First-principles data

WPd5Cu4 (P4/mmm), (110) surface, 7.9 Å film by DFT-r2SCAN → E_vac − E_F 4.8 eV
tetragonal Ba2MgPd4In3 intermetallic (P-4m2), neutral Pd vacancy (site 1 of 3), relative to the pure elements, supercell of 30 atoms by DFT-r2SCAN → formation energy 1.1 eV
orthorhombic magnesium zinc cadmium oxide MgZn2CdO4 (Pmmm) by MS-B86bl → hole effective mass m_h* harmonically averaged over directions 2.206 m_e
SrCaZnPAs (Cmc21) by AM05 → computed largest gap near E_F 0.799 eV, computed occupied-unoccupied gap 0.799 eV
Ag2Cu5 (I4/mmm) by DFT-PBEsol → mean atomic volume 13 Å3/atom
Ba2ZnN2 (I4/mmm), neutral O interstitial, 25-atom cell by PBE0 (remark: doubtful: the moment doesn't fit the electron count, so bands are partly filled on this k-mesh) → computed largest gap near E_F 0.688 eV, computed occupied-unoccupied gap 0.000 eV, total spin moment m_s of the cell 1.749 μ_B, largest local magnetic moment (spin contribution) 0.278 μ_B
BiTaO4 (Cm), (010) surface, 3.9 Å film by DFT-HSE06 → mean nearest-neighbour distance 1.918 angstrom, z_max − z_min of the slab's atomic positions 2.782 angstrom, shortest nearest-neighbor distance 1.860 angstrom
trigonal hafnium zirconium molybdenum nitride HfZr4MoN6 (P3m1), W dopant on a Zr site (site 1 of 4), 1 of 16 replaced by r2SCAN+SOC → DOS within ~0.4 eV of E_F 0.327 states/eV per atom
tetragonal Ti2Co2Pd intermetallic (P4/mbm), (101) slab, 9.3 Å thick layer by DFT-HSE06 (remark: doubtful: it includes the strain energy of another functional's geometry) → surface energy 2.4 J/m2
monoclinic Ti2WSeTe5 (Cm) by HSE12 → computed bandgap 0.0 eV
ZrSn3S7Se (P1), neutral S vacancy (site 6 of 7), 24-atom cell by DFT (LDA) → computed occupied-unoccupied gap 0.000 eV
TaW3SSe7 (Cm), Te substituting for Se (site 4 of 7), 7.14% Te by optB88-vdW (remark: doubtful: the cells may differ in a second way, such as a distortion that only some of them made, so their differences needn't come from the stated change) → DOS within ~0.4 eV of E_F 0.244 states/eV per atom